Relaxed structures from a DFT study of one Hf atom on free-standing monolayer h-BN with a 21.8° tilt boundary of pentagons and heptagons, with N-N bonds

They can include metastable forms and reference structures, such as a clean host or a free molecule. Learned potentials proposed many of the starting structures, and made any amorphous part.

A slab (B48HfN48), relaxed in r2SCAN+rVV10:
97
Lattice="13.253 0 0 0 19.338 0 0 0 14" pbc="T T F"
N 2.934 0.002 5.703
N 9.545 0.009 5.661
N 11.784 0.729 5.811
B 10.408 1.117 5.801
B 3.804 18.23 5.781
B 10.412 18.241 5.766
N 11.783 18.641 5.759
N 5.167 0.716 5.909
B 3.795 1.107 5.873
N 5.172 18.626 5.856
B 1.544 0.016 5.965
B 8.159 0.005 5.963
N 3.322 16.928 5.957
N 9.929 16.953 6.049
N 0.961 1.359 6.131
N 7.591 1.361 6.149
B 12.801 1.682 6.105
N 3.299 2.387 6.132
N 9.922 2.397 6.082
B 6.187 17.656 6.098
B 12.787 17.688 6.087
N 0.968 17.971 6.079
N 7.594 17.981 6.122
B 6.182 1.681 6.156
B 1.909 16.819 6.166
B 8.503 16.824 6.217
B 1.873 2.518 6.261
B 8.498 2.521 6.251
N 12.311 3.054 6.334
B 4.287 15.929 6.294
N 5.695 16.278 6.284
N 12.32 16.293 6.311
N 5.686 3.052 6.375
B 4.274 3.397 6.413
B 10.899 3.401 6.374
B 10.891 15.944 6.355
N 1.404 15.494 6.492
N 8.036 15.49 6.511
N 1.402 3.849 6.551
N 8.029 3.85 6.556
B 6.618 4.126 6.621
B 13.242 4.125 6.601
B 6.624 15.209 6.556
B 13.236 15.188 6.564
N 3.792 4.711 6.736
N 10.418 4.713 6.716
B 2.369 14.414 6.747
N 3.796 14.622 6.656
N 10.423 14.628 6.679
B 2.356 4.914 6.799
B 8.983 4.916 6.792
N 12.772 13.842 6.801
B 8.985 14.423 6.751
N 6.149 5.466 6.912
N 12.775 5.465 6.897
B 11.368 13.548 6.897
B 4.748 13.558 6.914
N 6.153 13.869 6.85
B 4.743 5.777 6.972
B 11.369 5.777 6.958
N 1.877 6.224 7.144
N 8.504 6.224 7.143
B 0.456 12.802 7.117
B 7.085 12.815 7.143
N 1.879 13.114 7.091
N 8.506 13.114 7.097
B 0.456 6.521 7.182
B 7.083 6.523 7.188
N 4.282 12.223 7.221
N 10.904 12.215 7.204
N 4.28 7.118 7.259
N 10.906 7.117 7.252
B 2.852 7.249 7.422
B 9.479 7.25 7.418
B 5.19 8.263 7.433
B 11.816 8.261 7.426
B 5.191 11.078 7.412
B 11.815 11.072 7.395
N 6.6 11.464 7.443
N 13.226 11.455 7.421
B 2.854 12.089 7.383
B 9.478 12.088 7.381
N 6.599 7.878 7.47
N 13.225 7.876 7.465
N 11.266 9.669 7.544
N 4.641 9.672 7.552
N 2.368 8.497 7.844
N 8.994 8.497 7.844
B 0.969 8.84 7.779
B 7.596 8.842 7.782
B 3.2 9.672 7.776
B 9.826 9.671 7.775
B 0.969 10.499 7.759
B 7.596 10.502 7.769
N 2.367 10.849 7.818
N 8.995 10.848 7.824
Hf 0.505 16.986 8.339

A slab (B48HfN48), relaxed in r2SCAN+rVV10:
97
Lattice="13.253 0 0 0 19.338 0 0 0 14" pbc="T T F"
N 2.953 0 5.87
N 9.554 0 5.962
B 3.806 1.106 6.02
B 3.807 18.232 6.023
B 1.55 -0.001 6.08
N 5.178 0.714 6.095
N 11.798 0.71 6.07
B 10.404 1.109 6.071
B 10.406 18.227 6.063
N 5.178 18.624 6.097
N 11.8 18.627 6.055
B 8.155 0 6.211
N 0.973 1.362 6.233
N 3.309 2.398 6.238
N 3.309 16.94 6.245
N 0.975 17.978 6.242
N 7.596 1.363 6.35
B 6.187 1.686 6.33
B 12.818 1.726 6.338
N 9.93 2.399 6.269
N 9.931 16.938 6.269
B 6.187 17.652 6.334
B 1.887 2.534 6.363
B 8.502 2.527 6.424
N 12.311 3.108 6.394
N 12.311 16.23 6.412
B 1.888 16.805 6.373
B 8.503 16.812 6.429
B 12.817 17.615 6.368
N 7.597 17.975 6.352
N 5.692 3.062 6.511
B 4.281 3.409 6.528
B 10.906 3.435 6.473
B 4.281 15.93 6.538
B 10.907 15.904 6.482
N 5.692 16.277 6.519
N 1.407 3.865 6.643
N 8.034 3.864 6.681
B 6.622 4.138 6.749
B 13.247 4.164 6.664
B 13.247 15.176 6.679
N 1.408 15.476 6.659
N 8.035 15.476 6.691
N 3.797 4.724 6.846
N 10.42 4.745 6.79
N 10.42 14.593 6.801
B 6.622 15.201 6.759
B 2.361 4.929 6.902
B 8.986 4.937 6.898
B 2.361 14.411 6.916
B 8.987 14.402 6.908
N 3.797 14.616 6.859
N 6.153 5.478 7.037
N 12.78 5.501 6.963
B 11.374 5.806 7.039
N 12.781 13.838 6.976
N 6.153 13.861 7.048
B 4.747 5.788 7.098
B 11.374 13.533 7.05
B 4.747 13.552 7.109
N 1.882 6.237 7.257
N 8.507 6.239 7.264
B 0.461 6.542 7.289
B 7.086 6.533 7.325
B 0.462 12.797 7.3
B 7.087 12.806 7.334
N 1.882 13.102 7.269
N 8.507 13.1 7.274
N 4.284 7.124 7.403
N 10.909 7.134 7.371
N 4.284 12.215 7.412
N 10.909 12.205 7.38
B 2.855 7.255 7.565
B 9.483 7.259 7.557
N 6.603 7.881 7.633
N 13.23 7.886 7.609
B 5.193 8.265 7.598
B 11.82 8.269 7.574
B 5.193 11.073 7.603
B 11.82 11.069 7.579
N 6.603 11.457 7.639
N 13.23 11.452 7.616
B 2.856 12.084 7.574
B 9.483 12.079 7.565
N 4.643 9.669 7.737
N 11.269 9.669 7.723
N 2.371 8.491 8.019
N 9 8.492 8.023
B 0.973 8.84 7.956
B 7.6 8.839 7.967
B 3.202 9.668 7.967
B 9.831 9.668 7.964
B 0.973 10.497 7.959
B 7.601 10.498 7.97
N 2.371 10.845 8.023
N 9 10.845 8.027
Hf 12.799 19.335 8.13

A slab (B48HfN48), relaxed in r2SCAN+rVV10:
97
Lattice="13.253 0 0 0 19.338 0 0 0 14" pbc="T T F"
N 9.541 0.003 5.674
N 2.938 19.336 5.749
B 10.408 1.111 5.834
N 5.169 0.712 5.945
N 11.783 0.717 5.938
B 3.797 1.105 5.889
B 3.797 18.228 5.893
B 10.395 18.249 5.916
N 5.17 18.621 5.946
B 1.547 0.001 6.025
B 8.158 0.007 6.013
N 11.78 18.632 6.02
N 3.301 2.392 6.125
N 9.925 2.401 6.064
N 3.307 16.94 6.146
N 0.967 1.357 6.185
N 7.594 1.365 6.164
B 6.184 1.683 6.172
B 12.812 1.682 6.181
B 8.501 2.527 6.24
B 6.182 17.659 6.217
N 0.989 17.983 6.194
N 7.592 17.987 6.24
B 1.876 2.518 6.278
B 1.885 16.821 6.313
N 9.93 16.975 6.288
B 12.84 17.685 6.308
N 5.688 3.057 6.367
N 12.315 3.056 6.359
B 4.276 3.402 6.404
B 10.902 3.403 6.378
N 5.69 16.285 6.431
B 8.487 16.835 6.4
N 8.032 3.856 6.541
B 4.278 15.936 6.455
N 12.312 16.304 6.505
N 1.405 3.851 6.562
B 6.62 4.131 6.612
B 13.247 4.129 6.616
N 1.407 15.495 6.644
B 10.893 15.93 6.564
N 3.794 4.716 6.731
N 10.421 4.715 6.715
B 0.002 15.214 6.74
B 6.618 15.212 6.695
N 8.032 15.495 6.658
B 2.359 4.918 6.803
B 8.986 4.92 6.787
N 3.795 14.625 6.796
N 10.413 14.601 6.79
N 6.151 5.469 6.91
N 12.778 5.468 6.909
B 2.36 14.424 6.879
B 8.98 14.413 6.874
B 4.745 5.779 6.977
B 11.372 5.778 6.971
B 11.369 13.549 7.042
B 4.745 13.559 7.037
N 6.15 13.869 6.976
N 12.777 13.876 7.007
N 1.879 6.225 7.156
N 8.506 6.224 7.15
B 0.458 6.522 7.203
B 7.085 6.522 7.2
N 1.879 13.116 7.231
N 8.502 13.104 7.209
N 4.282 7.117 7.282
N 10.908 7.114 7.28
N 4.281 12.219 7.33
N 10.908 12.21 7.322
B 0.459 12.815 7.275
B 7.081 12.809 7.255
B 2.854 7.247 7.447
B 9.48 7.245 7.446
N 6.601 7.872 7.504
N 13.227 7.872 7.505
B 5.191 8.258 7.475
B 11.818 8.255 7.475
B 5.189 11.072 7.501
B 11.819 11.068 7.503
N 6.599 11.455 7.537
N 13.227 11.458 7.545
B 2.854 12.087 7.499
B 9.479 12.079 7.485
N 4.641 9.664 7.62
N 11.269 9.661 7.621
B 0.97 8.832 7.833
B 7.597 8.831 7.835
B 3.201 9.662 7.847
B 9.828 9.659 7.847
B 7.596 10.49 7.85
N 2.369 8.487 7.889
N 8.996 8.484 7.893
B 0.971 10.492 7.853
N 2.369 10.838 7.918
N 8.995 10.834 7.912
Hf 11.322 17.693 8.326

A slab (B48HfN48), relaxed in r2SCAN+rVV10:
97
Lattice="13.253 0 0 0 19.338 0 0 0 14" pbc="T T F"
N 2.942 -0.001 5.658
N 9.54 -0.001 5.746
N 5.165 0.715 5.935
N 11.78 0.716 5.889
B 3.795 1.106 5.86
B 10.404 1.108 5.878
B 3.794 18.231 5.864
B 10.403 18.229 5.881
N 5.165 18.623 5.938
N 11.779 18.621 5.892
B 1.569 0 6.01
B 8.153 0 6.05
N 0.958 1.343 6.24
N 7.586 1.357 6.226
B 6.178 1.679 6.209
N 3.293 2.385 6.157
N 9.918 2.389 6.168
N 9.918 16.948 6.17
N 3.293 16.953 6.165
B 6.177 17.659 6.213
N 0.956 17.996 6.245
N 7.586 17.98 6.228
B 12.781 1.667 6.263
B 8.494 2.515 6.332
B 8.494 16.822 6.334
B 12.782 17.669 6.257
B 1.88 2.519 6.352
N 5.68 3.051 6.426
N 5.68 16.288 6.432
B 1.879 16.82 6.359
N 12.302 3.046 6.463
B 4.269 3.393 6.466
B 10.891 3.393 6.48
B 4.269 15.946 6.473
B 10.891 15.945 6.481
N 12.303 16.291 6.462
N 8.024 3.845 6.634
N 8.024 15.492 6.637
N 1.398 3.834 6.67
B 6.612 4.122 6.689
B 13.235 4.113 6.723
B 6.612 15.216 6.694
B 13.235 15.224 6.726
N 1.398 15.505 6.675
N 3.786 4.702 6.816
N 10.412 4.706 6.814
N 3.786 14.637 6.823
N 10.412 14.631 6.816
B 2.352 4.906 6.898
B 8.976 4.911 6.877
B 2.352 14.432 6.904
B 8.976 14.426 6.881
N 6.142 5.462 6.985
N 12.77 5.456 7.007
N 6.142 13.877 6.99
N 12.769 13.882 7.01
B 4.737 5.771 7.052
B 11.363 5.77 7.059
B 4.737 13.567 7.057
B 11.363 13.568 7.062
N 1.872 6.215 7.24
N 8.497 6.221 7.224
N 1.872 13.123 7.245
N 8.497 13.117 7.227
B 0.45 6.515 7.282
B 7.076 6.519 7.266
N 4.274 7.112 7.344
N 10.9 7.113 7.345
N 4.273 12.226 7.348
N 10.9 12.225 7.348
B 0.45 12.823 7.286
B 7.076 12.819 7.269
B 2.846 7.244 7.508
B 9.472 7.246 7.502
B 5.183 8.259 7.518
B 11.81 8.258 7.523
B 5.183 11.079 7.52
B 11.809 11.079 7.525
B 2.846 12.093 7.512
B 9.472 12.091 7.504
N 6.592 7.873 7.55
N 13.219 7.871 7.558
N 4.635 9.669 7.646
N 11.262 9.669 7.649
N 6.592 11.464 7.553
N 13.219 11.466 7.561
N 2.361 8.493 7.923
N 8.987 8.493 7.923
B 0.963 8.838 7.865
B 7.589 8.839 7.862
B 3.193 9.669 7.867
B 9.82 9.669 7.869
B 0.963 10.499 7.866
B 7.589 10.498 7.864
N 2.361 10.844 7.925
N 8.987 10.844 7.924
Hf 0.671 0.023 8.342

A slab (B48HfN48), relaxed in r2SCAN+rVV10:
97
Lattice="13.253 0 0 0 19.338 0 0 0 14" pbc="T T F"
Hf 2.02 17.962 5.018
N 9.558 0.001 6.844
N 2.93 19.33 6.816
B 3.801 1.115 6.934
B 1.506 0.032 7.045
N 5.168 0.719 7.014
N 11.794 0.717 7.018
B 10.421 1.108 6.974
B 3.82 18.229 6.963
B 10.42 18.231 6.963
N 5.181 18.632 7.043
N 11.795 18.626 7.011
B 8.165 0 7.104
N 0.961 1.387 7.25
B 6.187 1.689 7.25
B 12.806 1.696 7.242
N 3.302 2.397 7.173
N 9.928 2.396 7.212
N 3.303 16.941 7.18
N 9.932 16.94 7.189
B 12.8 17.644 7.213
B 6.194 17.655 7.249
N 0.971 17.976 7.235
N 7.594 1.361 7.265
B 1.873 2.534 7.336
B 1.867 16.781 7.312
B 8.508 16.812 7.342
N 7.601 17.974 7.255
B 8.503 2.522 7.361
N 5.69 3.062 7.443
N 12.312 3.068 7.445
N 5.691 16.276 7.43
N 12.318 16.271 7.426
B 4.277 3.408 7.466
B 10.901 3.41 7.485
B 4.285 15.92 7.454
B 10.905 15.926 7.463
N 1.407 3.865 7.628
N 8.033 3.856 7.647
N 8.035 15.479 7.627
B 6.622 4.135 7.699
B 13.246 4.139 7.692
B 6.624 15.2 7.681
B 13.246 15.196 7.699
N 1.403 15.466 7.66
N 3.796 4.721 7.8
N 10.42 4.723 7.815
N 3.797 14.614 7.792
N 10.423 14.614 7.798
B 2.36 4.928 7.871
B 8.985 4.923 7.888
B 2.359 14.407 7.887
B 8.988 14.412 7.869
N 6.152 5.473 7.994
N 12.778 5.477 7.992
B 4.748 13.55 8.044
N 6.153 13.862 7.977
N 12.777 13.86 8.001
B 4.747 5.784 8.052
B 11.372 5.786 8.059
B 11.372 13.55 8.053
N 1.881 6.232 8.234
N 8.506 6.229 8.246
N 8.508 13.106 8.229
B 0.46 6.53 8.282
B 7.086 6.527 8.287
B 0.459 12.808 8.296
B 7.087 12.808 8.273
N 1.882 13.104 8.251
N 4.283 7.121 8.358
N 10.908 7.122 8.368
N 4.283 12.216 8.36
N 10.909 12.214 8.361
B 2.856 7.253 8.526
B 9.481 7.252 8.535
B 5.192 8.263 8.548
B 5.193 11.073 8.545
B 2.857 12.083 8.535
B 9.481 12.084 8.524
N 6.602 7.878 8.586
N 13.229 7.88 8.587
B 11.819 8.264 8.554
B 11.819 11.073 8.555
N 6.603 11.459 8.576
N 13.229 11.458 8.596
N 4.644 9.668 8.684
N 11.269 9.668 8.691
B 0.973 8.839 8.916
B 7.598 8.839 8.912
B 3.204 9.667 8.918
B 9.828 9.669 8.918
B 0.973 10.498 8.921
B 7.598 10.498 8.907
N 2.372 8.492 8.975
N 8.996 8.493 8.977
N 2.373 10.844 8.982
N 8.996 10.845 8.97

A slab (B48HfN48), relaxed in r2SCAN+rVV10:
97
Lattice="13.253 0 0 0 19.338 0 0 0 14" pbc="T T F"
Hf 11.574 19.335 4.879
N 2.932 0.002 7.008
N 9.546 0.001 6.974
B 10.402 1.121 7.032
B 10.404 18.215 6.995
N 11.8 0.713 7.145
B 3.796 1.109 7.136
B 3.796 18.232 7.133
N 11.802 18.626 7.133
B 8.154 0 7.243
N 5.167 0.716 7.179
N 5.167 18.625 7.178
B 1.543 0.001 7.27
N 9.925 2.399 7.347
N 9.925 16.935 7.311
N 0.973 1.362 7.435
N 7.592 1.363 7.411
B 6.185 1.685 7.41
B 12.831 1.698 7.401
N 3.305 2.396 7.374
N 3.305 16.944 7.368
B 12.831 17.641 7.395
B 6.185 17.654 7.401
N 0.973 17.978 7.434
N 7.592 17.974 7.398
B 1.884 2.525 7.525
B 8.501 2.522 7.512
B 1.884 16.814 7.519
B 8.502 16.815 7.489
N 5.691 3.06 7.615
N 12.32 3.055 7.606
B 4.28 3.406 7.65
B 10.901 3.401 7.639
B 4.28 15.933 7.64
B 10.9 15.936 7.615
N 5.691 16.279 7.604
N 12.32 16.283 7.589
N 1.409 3.856 7.807
N 8.034 3.853 7.815
B 13.251 15.205 7.847
N 1.409 15.483 7.798
N 8.035 15.485 7.797
B 6.623 4.131 7.869
B 13.252 4.133 7.86
B 6.623 15.208 7.855
N 3.798 4.72 7.977
N 10.425 4.713 7.982
B 2.363 4.923 8.046
B 2.363 14.416 8.036
B 8.988 14.42 8.035
N 3.798 14.619 7.967
N 10.425 14.626 7.963
B 8.987 4.918 8.053
N 12.781 13.868 8.142
N 6.154 5.471 8.163
N 12.781 5.47 8.156
B 4.749 5.784 8.221
B 11.375 5.78 8.22
B 4.75 13.556 8.211
B 11.375 13.559 8.207
N 6.154 13.868 8.151
N 1.883 6.23 8.398
N 8.51 6.226 8.405
B 0.462 6.527 8.441
B 7.089 6.526 8.448
B 0.462 12.813 8.431
B 7.089 12.814 8.436
N 1.883 13.109 8.388
N 8.51 13.113 8.391
N 4.285 7.122 8.521
N 10.912 7.118 8.519
N 4.285 12.218 8.513
N 10.912 12.222 8.509
B 2.857 7.253 8.685
B 9.484 7.251 8.685
N 6.605 7.878 8.74
N 13.231 7.878 8.735
B 5.195 8.264 8.704
B 11.821 8.263 8.699
B 5.195 11.076 8.7
B 11.821 11.077 8.693
N 6.605 11.462 8.733
N 13.231 11.462 8.728
B 2.858 12.087 8.677
B 9.484 12.089 8.675
N 4.646 9.67 8.836
N 11.272 9.67 8.829
N 2.372 8.495 9.121
N 9 8.495 9.118
B 0.974 8.841 9.056
B 7.602 8.841 9.058
B 3.205 9.671 9.063
B 9.832 9.671 9.057
B 0.974 10.5 9.053
B 7.602 10.5 9.054
N 2.372 10.846 9.117
N 9 10.847 9.113

A slab (B48HfN48, net moment 2 μB), relaxed in r2SCAN+rVV10:
97
Lattice="13.253 0 0 0 19.338 0 0 0 14" pbc="T T F"
Hf 13.031 19.323 5.079
B 1.518 0 6.612
N 2.967 0 6.577
N 9.549 0 6.77
B 3.798 1.1 6.815
B 3.798 18.238 6.817
N 11.799 0.72 6.919
B 10.397 1.112 6.891
B 10.397 18.227 6.901
N 11.797 18.618 6.931
N 5.173 0.712 6.963
N 5.173 18.625 6.963
B 8.152 0 7.066
N 0.966 1.38 7.118
N 3.305 2.4 7.066
N 3.305 16.938 7.07
N 0.966 17.959 7.121
N 7.594 1.357 7.233
B 6.178 1.678 7.212
B 12.84 1.719 7.207
N 9.928 2.389 7.17
B 1.885 2.531 7.241
B 1.885 16.807 7.245
N 9.927 16.951 7.187
B 12.839 17.62 7.214
B 6.178 17.66 7.216
N 7.594 17.982 7.24
B 8.496 2.517 7.329
B 8.495 16.823 7.341
N 5.689 3.056 7.401
N 12.313 3.063 7.438
B 4.273 3.398 7.403
B 4.273 15.94 7.409
N 5.688 16.283 7.408
B 10.903 3.402 7.469
B 10.903 15.937 7.483
N 12.313 16.276 7.45
N 8.032 3.847 7.622
N 1.41 3.853 7.588
N 1.41 15.485 7.595
N 8.032 15.492 7.635
B 0.001 4.136 7.67
B 6.616 4.125 7.665
B 0.001 15.204 7.68
B 6.616 15.214 7.674
N 3.795 4.713 7.756
N 10.421 4.71 7.801
B 2.362 4.919 7.834
B 2.362 14.42 7.841
N 3.795 14.626 7.764
N 10.421 14.629 7.815
B 8.984 4.915 7.863
B 8.983 14.425 7.876
N 6.152 5.467 7.954
N 12.78 5.47 7.971
B 4.745 5.776 8.009
B 11.375 5.778 8.038
B 4.745 13.563 8.017
B 11.375 13.561 8.049
N 6.151 13.872 7.964
N 12.78 13.869 7.982
N 1.882 6.225 8.199
N 8.506 6.223 8.207
B 0.462 6.526 8.25
B 7.084 6.522 8.243
N 1.882 13.114 8.207
N 8.506 13.116 8.219
N 4.283 7.116 8.312
N 10.91 7.116 8.332
N 4.283 12.222 8.318
N 10.91 12.223 8.341
B 0.462 12.813 8.258
B 7.084 12.817 8.252
B 2.856 7.249 8.48
B 9.481 7.248 8.49
N 6.601 7.875 8.531
N 13.23 7.877 8.545
B 5.191 8.26 8.495
B 11.82 8.261 8.512
B 5.191 11.078 8.499
B 11.82 11.077 8.517
N 6.601 11.463 8.537
B 2.856 12.089 8.486
B 9.481 12.09 8.499
N 4.644 9.669 8.629
N 11.27 9.669 8.644
N 13.23 11.461 8.55
N 2.373 8.492 8.917
N 8.995 8.493 8.916
B 0.974 8.839 8.862
B 7.597 8.839 8.851
B 3.204 9.669 8.859
B 9.828 9.669 8.864
B 0.975 10.498 8.864
B 7.597 10.498 8.854
N 2.373 10.845 8.921
N 8.995 10.844 8.921

A slab (B48HfN48, net moment 2 μB), relaxed in r2SCAN+rVV10:
97
Lattice="13.253 0 0 0 19.338 0 0 0 14" pbc="T T F"
N 2.404 8.542 4.902
N 8.99 8.523 5.029
B 0.998 8.884 4.956
B 0.988 10.538 5.047
N 8.97 10.879 5.03
B 7.595 8.869 5.122
B 3.222 9.718 5.064
B 9.813 9.704 5.065
B 7.575 10.533 5.13
N 2.387 10.897 5.059
B 2.891 7.293 5.326
N 13.243 7.923 5.266
N 11.26 9.7 5.256
B 9.488 7.276 5.447
N 6.617 7.894 5.442
B 5.21 8.289 5.442
B 11.826 8.296 5.359
N 4.651 9.701 5.351
B 11.807 11.099 5.418
N 13.226 11.465 5.418
N 4.311 7.135 5.546
N 6.584 11.496 5.491
B 9.45 12.126 5.462
N 1.912 6.278 5.59
B 0.484 6.581 5.572
N 10.919 7.15 5.58
B 5.183 11.107 5.56
B 2.853 12.098 5.631
N 10.884 12.238 5.622
N 8.529 6.237 5.747
B 7.111 6.532 5.704
B 4.79 5.79 5.847
N 4.271 12.231 5.846
B 7.051 12.849 5.805
N 8.469 13.147 5.776
N 12.8 5.551 5.928
B 11.385 5.82 5.912
B 0.454 12.773 5.861
B 2.409 4.996 5.995
N 6.192 5.458 5.961
N 1.872 13.082 6
B 11.339 13.54 6.045
N 3.841 4.729 6.063
B 9.01 4.932 6.137
N 10.44 4.752 6.233
B 4.723 13.561 6.238
N 12.754 13.774 6.223
N 6.126 13.885 6.21
B 8.936 14.441 6.189
B 6.674 4.109 6.283
B 0.028 4.264 6.342
N 10.368 14.599 6.312
B 4.331 3.411 6.426
N 8.089 3.838 6.406
N 1.448 3.999 6.354
N 5.739 3.029 6.512
B 6.58 15.229 6.536
N 7.996 15.515 6.497
B 2.34 14.322 6.58
B 10.918 3.476 6.708
N 3.772 14.583 6.654
B 6.219 1.645 6.831
N 3.339 2.439 6.751
B 8.575 2.514 6.812
B 1.935 2.73 6.762
N 12.345 3.266 6.788
B 13.219 14.98 6.847
B 10.823 15.811 6.917
N 5.649 16.28 6.927
B 8.485 16.825 6.895
N 5.14 0.701 7.039
N 7.659 1.351 6.96
B 3.773 1.133 7.062
N 10.003 2.398 7.062
N 1.372 15.266 7.073
B 4.222 15.913 7.054
B 6.155 17.669 7.075
N 7.598 18.004 7.052
B 8.273 0.008 7.229
N 1.011 1.747 7.239
N 12.221 15.916 7.248
N 9.895 16.899 7.179
N 5.086 18.616 7.264
N 2.855 0.086 7.422
B 12.833 2.053 7.378
N 3.229 16.873 7.548
B 3.681 18.235 7.482
B 1.48 0.449 7.611
B 10.557 1.183 7.65
N 9.684 -0.002 7.668
B 1.789 16.504 7.738
B 10.408 18.079 7.813
N 11.959 1.154 8.065
B 12.648 16.956 8.102
N 0.775 17.239 8.48
N 11.662 17.943 8.493
Hf 13.146 19.074 9.098

A slab (B48HfN48, net moment 2 μB), relaxed in r2SCAN+rVV10:
97
Lattice="13.253 0 0 0 19.338 0 0 0 14" pbc="T T F"
Hf 13.143 19.059 4.9
N 0.773 17.231 5.538
N 11.661 17.934 5.52
N 11.957 1.149 5.921
B 12.647 16.951 5.918
B 10.407 18.074 6.2
B 10.556 1.18 6.342
B 1.788 16.501 6.284
N 9.683 19.332 6.335
B 1.48 0.45 6.374
N 3.228 16.871 6.471
B 3.681 18.233 6.524
N 2.855 0.086 6.567
B 12.833 2.055 6.598
N 1.012 1.752 6.732
N 5.086 18.615 6.741
B 8.273 0.007 6.774
N 12.221 15.916 6.779
N 9.894 16.898 6.843
B 3.774 1.136 6.919
N 10.003 2.398 6.924
B 6.154 17.669 6.939
N 5.14 0.702 6.952
N 7.659 1.351 7.035
N 1.371 15.267 6.955
B 4.221 15.913 6.97
N 7.597 18.004 6.961
B 10.822 15.812 7.11
N 5.648 16.28 7.097
B 8.484 16.825 7.126
B 6.219 1.647 7.159
N 3.34 2.445 7.217
B 8.575 2.514 7.177
B 1.937 2.737 7.204
N 12.346 3.27 7.186
B 13.218 14.98 7.182
B 10.918 3.478 7.273
N 3.771 14.586 7.376
N 5.739 3.031 7.47
B 4.332 3.416 7.548
B 2.339 14.324 7.45
B 6.579 15.231 7.492
N 7.995 15.517 7.531
N 8.09 3.84 7.58
N 1.449 4.005 7.614
B 0.028 4.268 7.63
B 6.674 4.111 7.702
N 10.441 4.754 7.749
N 10.367 14.601 7.718
B 9.011 4.934 7.849
B 4.722 13.563 7.792
N 12.754 13.776 7.807
N 6.125 13.887 7.821
B 8.935 14.443 7.841
N 3.841 4.733 7.913
B 2.409 5 7.979
N 6.193 5.46 8.026
N 1.872 13.083 8.032
B 11.339 13.542 7.984
N 12.801 5.553 8.05
B 4.79 5.792 8.138
B 11.385 5.822 8.072
N 8.53 6.238 8.242
N 4.271 12.233 8.181
B 0.453 12.774 8.169
B 7.051 12.85 8.224
B 7.111 6.533 8.288
N 8.469 13.149 8.254
N 1.913 6.28 8.392
B 0.484 6.582 8.413
N 4.311 7.135 8.447
N 10.919 7.15 8.412
B 2.852 12.098 8.397
N 10.883 12.238 8.405
B 9.488 7.275 8.546
B 5.183 11.107 8.461
N 6.584 11.496 8.533
N 6.617 7.893 8.558
B 5.21 8.288 8.56
B 11.826 8.294 8.641
B 11.806 11.099 8.602
N 13.226 11.464 8.606
B 9.45 12.126 8.564
B 2.891 7.292 8.665
N 13.243 7.922 8.73
N 4.651 9.7 8.661
N 11.26 9.698 8.755
B 7.595 8.866 8.884
B 3.222 9.715 8.949
B 9.813 9.701 8.945
B 7.575 10.531 8.887
N 8.99 8.52 8.973
B 0.998 8.88 9.049
B 0.987 10.536 8.972
N 2.387 10.894 8.963
N 8.97 10.877 8.99
N 2.404 8.537 9.1

A slab (B48HfN48, net moment 2 μB), relaxed in r2SCAN+rVV10:
97
Lattice="13.253 0 0 0 19.338 0 0 0 14" pbc="T T F"
Hf 12.816 19.332 4.94
N 11.812 1.274 6.04
N 11.813 18.058 6.049
N 9.653 -0.002 6.527
B 10.449 1.216 6.533
B 10.45 18.119 6.541
N 2.905 -0.001 6.621
B 1.445 -0.001 6.657
B 3.768 1.102 6.854
B 12.777 1.934 6.881
B 12.777 17.403 6.893
B 3.768 18.234 6.859
B 8.253 -0.001 6.989
N 5.153 0.714 6.962
N 0.904 1.44 7.002
N 0.904 17.897 7.011
N 5.153 18.623 6.965
N 3.288 2.396 7.143
N 7.628 1.335 7.22
B 6.195 1.654 7.232
N 9.94 2.374 7.194
N 3.288 16.942 7.154
N 9.941 16.965 7.209
B 6.195 17.684 7.239
N 7.628 18.003 7.226
B 1.858 2.544 7.284
B 1.858 16.794 7.297
B 8.52 2.493 7.403
B 8.52 16.846 7.415
N 5.695 3.03 7.481
N 12.307 3.14 7.514
B 4.274 3.381 7.502
B 4.275 15.958 7.515
N 12.307 16.2 7.532
N 5.695 16.308 7.494
B 10.886 3.41 7.557
B 10.887 15.929 7.575
N 1.406 3.86 7.7
N 1.406 15.48 7.717
N 8.04 3.813 7.772
B 6.624 4.095 7.791
B 0 4.158 7.841
B 6.624 15.244 7.805
N 8.04 15.527 7.787
N 3.799 4.694 7.88
N 3.799 14.646 7.896
B 0.001 15.182 7.86
N 10.411 4.694 7.99
B 2.365 4.91 7.976
B 8.977 4.89 8.044
B 2.365 14.43 7.992
N 10.411 14.647 8.009
N 6.155 5.441 8.092
B 4.75 5.758 8.14
N 6.155 13.899 8.106
B 8.977 14.45 8.061
N 12.78 5.468 8.208
B 4.75 13.582 8.153
N 12.78 13.872 8.227
B 11.368 5.76 8.255
B 11.368 13.58 8.272
N 1.887 6.212 8.373
N 8.501 6.202 8.388
B 7.081 6.502 8.392
N 4.286 7.103 8.439
N 4.286 12.236 8.45
B 7.081 12.837 8.405
N 1.887 13.127 8.388
N 8.501 13.137 8.403
B 0.466 6.522 8.458
N 10.906 7.103 8.539
B 0.466 12.818 8.473
B 2.863 7.24 8.626
B 5.192 8.253 8.614
B 5.193 11.085 8.621
B 2.863 12.098 8.638
N 10.906 12.236 8.552
B 9.473 7.235 8.665
N 6.599 7.864 8.655
N 13.232 7.875 8.743
B 11.818 8.254 8.711
N 4.649 9.669 8.743
B 11.818 11.084 8.719
N 6.599 11.474 8.663
B 9.473 12.104 8.677
N 11.268 9.669 8.827
N 13.232 11.464 8.752
N 8.985 8.493 9.048
B 0.984 8.839 9.028
B 7.588 8.837 8.965
B 3.212 9.668 8.985
B 9.82 9.668 9.012
B 0.984 10.498 9.032
B 7.588 10.5 8.969
N 2.383 8.491 9.054
N 2.383 10.846 9.06
N 8.985 10.844 9.055
